RbSbB₂O₆ (Cc) by r²SCAN shifted to the HSE06 gap => index of refraction at 589 nm for light polarized 12° from the c-axis 1.64, index of refraction along b at a wavelength of 589 nm 1.70, refractive index at 589 nm in a direction 48° from the a axis 1.72
CsAgDyCl₅ (C2/c) by hybrid DFT (HSE06) (remark: 4f levels left out) => theoretical minimum direct energy gap 4.80 eV
BaSb₂As (C2/m) by r²SCAN+rVV10 => colour parameter L* 71, color coordinate a* 0.00, color parameter b* -2, CIELAB chroma 2
Zn₂Al (P3̄m1) by DFT (r2SCAN) => average volume per atom 14.9 Å^3/atom
Cs4BiH (C2/c) by r²SCAN+rVV10 => hydrogen 1s occupation number per atom 1.6, occupied H 1s band center relative to the valence band maximum -2.27 eV
Mn₃Ni₁₂Sn (P4/mmm) by DFT (r2SCAN) => Mn 3d partial density of states at the Fermi level per eV per Mn atom 0.20, Ni 3d partial density of states at the Fermi level per eV per Ni atom 0.54, Sn 5s partial density of states at the Fermi level per eV per Sn atom 0.046, Sn 5p partial density of states at the Fermi level per eV per Sn atom 0.25
Ba₂IrSnN (P4/mmm) by r²SCAN+rVV10 => plasma energy 4.19 eV, rms Fermi velocity ⟨v_F²⟩^(1/2) 5.11 ×10⁵ m/s, ρ·λ 16.7 ×10⁻¹⁶ Ω m², min. plasma freq. 3.53 eV, highest plasma frequency ω_p in any direction 5.27 eV, ρλ product along the best axis 11.6 ×10⁻¹⁶ Ω m²
RbCu₂SnCl₈ (P1̄) by hybrid DFT (HSE06) => maximum absolute site-projected moment within Cu spheres 0.36 μB
Dy₄Bi₂S₉ (Pnma) by DFT (r2SCAN) => average QTAIM atomic volume of Dy 15.7 Å3, average QTAIM atomic volume of Bi 21.2 Å3, average QTAIM atomic volume of S 25.6 Å3
RhPd2Pt6 (C2/m) by DFT (r2SCAN) => average QTAIM atomic volume of Rh 13.9 Å3, average QTAIM atomic volume of Pd 14.1 Å3, average QTAIM atomic volume of Pt 15.7 Å3
CH₄N₈O₄ (Pc) by r²SCAN+rVV10 shifted to the HSE06 gap => energy at which direct absorption first reaches 1 per micrometre 4.17 eV, theoretical E_onset − E_g 0.06 eV, energy at which direct absorption first reaches 10 per micrometre 4.45 eV, direct optical absorption coefficient α at λ = 589 nm 0.00 per μm, ideal solar cell efficiency for a 0.5 μm thick absorber with direct absorption only 0.0 %
Cu₂Mn₂O₇ (Fdd2) by r²SCAN+U => E above hull 231 meV atom⁻¹, mass per unit volume 4.50 g/cc
NaPdCl4 (P21/c) by r²SCAN+rVV10 shifted to the HSE06 gap => refractive index in the long-wavelength limit 2.20, high-frequency dielectric constant 4.85, index of refraction n for 589 nm light 3.35, long-wavelength birefringence 0.253, Δn at 589 nm 2.217, energy at which direct absorption first reaches 1 per micrometre 2.02 eV
Sc3CoNi (Pmmn) by DFT (r2SCAN) => magnetic moment per atom 0.00 Bohr magnetons per atom
TaNb₂As (I4̄) by DFT (r2SCAN) => resistivity–mean free path product along the worst axis 39.3 ×10⁻¹⁶ Ω m²
CaLa₂Au₈ (C2/m) by DFT (r2SCAN) (remark: metallic, and in good metals electrons carry most of the heat) => bulk-to-shear modulus ratio 5.72, longitudinal acoustic velocity 2.90 km/s, transverse sound velocity 1.09 km/s, average elastic wave velocity v_m 1.24 km/s, Debye temperature 130 K, minimum lattice thermal conductivity 0.35 W/m-K